Computed values

PBE against the same mixture run on Sn₂AsS (space group R-3m), compare: mixture finished: E(compound) − E(competing-phase mixture) in DFT-PBE = 74 meV/atom
PBE against the same mixture run on TaVH3 (space group P4/nmm), compare: mixture finished: E(compound) − E(competing-phase mixture) in DFT-PBE = 10 meV/atom
PBE against the same mixture run on Ni₂FeP₂ (space group P-4m2), compare: mixture finished: E(compound) − E(competing-phase mixture) in DFT-PBE = 88 meV/atom
PBE against the same mixture run on tetragonal YC2 (space group I4/mmm), compare: mixture finished: E(compound) − E(competing-phase mixture) in DFT-PBE = 66 meV/atom
PBE against the same mixture run on Be₂NbB₂ (space group I4/mmm), compare: mixture finished: E(compound) − E(competing-phase mixture) in DFT-PBE = 14 meV/atom